First-principles data

LaNiGe2 [Cmmm] by r2SCAN meta-GGA -> mean Bader charge (La) 1.50 e, mean Bader charge (Ni) -0.34 e, mean Bader charge (Ge) -0.58 e
LaThNi2 [P21/m] by r2SCAN meta-GGA -> mean Bader charge (La) 1.18 e, mean Bader charge (Th) 1.23 e, mean Bader charge (Ni) -1.21 e
Ag6PtCl12 [R-3] by r2SCAN+rVV10 -> mean Bader charge (Ag) 0.72 e, mean Bader charge (Pt) 1.06 e, mean Bader charge (Cl) -0.45 e
Sr2InMoO6 [P21/c] by r2SCAN+U -> mean Bader charge (Sr) 1.63 e, mean Bader charge (In) 1.98 e, mean Bader charge (Mo) 2.65 e, mean Bader charge (O) -1.31 e
Na3PSe3S [R3c] by r2SCAN meta-GGA -> mean Bader charge (Na) 0.86 e, mean Bader charge (P) 0.80 e, mean Bader charge (Se) -0.80 e, mean Bader charge (S) -0.99 e
Zr2AgAl3 [R-3m] by r2SCAN meta-GGA -> mean Bader charge (Zr) 1.07 e, mean Bader charge (Ag) -2.05 e, mean Bader charge (Al) -0.03 e
Sr2ZnGe2Si [P63/mmc] by r2SCAN meta-GGA -> mean Bader charge (Sr) 1.37 e, mean Bader charge (Zn) -0.22 e, mean Bader charge (Ge) -0.67 e, mean Bader charge (Si) -1.18 e
YNi3Si2 [C2/m] by r2SCAN meta-GGA -> mean Bader charge (Y) 1.72 e, mean Bader charge (Ni) -0.51 e, mean Bader charge (Si) -0.10 e